Calculated properties

Calculations on GaCsSe2(001) (space group C2/c) (11.3 Å thick layer) with HISS yield a computed minimum direct energy gap of 3.658 eV.